Simulation summary

Hf3Si3N8 [Pm, No. 6]; HSE06@PBE; calculated band gap: 3.37 eV
K3Ta2NbO9 [P4/mmm, No. 123], biaxially strained by -1% in the (110) plane; HSE06@PBE; calculated band gap: 3.50 eV
ordered AlP0.5Sb0.5 [R3m, No. 160]; RPBE; calculated band gap: 0.44 eV
Sn3GeO8 [Immm]; DFT-PBE; calculated band gap: 0.63 eV
ordered Sn0.5Ge0.5Si2N4 [Pm, No. 6], uniaxial strain ε = +1.5% along [001]; GFN1-xTB (tight binding); calculated band gap: 1.63 eV
ordered AlP0.25Sb0.75 [Cmmm, No. 65]; DFT (r2SCAN); calculated band gap: 0.00 eV
L12 ZrIr3 [Pm-3m, No. 221]; PW91; calculated band gap: 0.00 eV
CoAuZn2 [P4/mmm, No. 123]; LDA (VWN); calculated band gap: 0.00 eV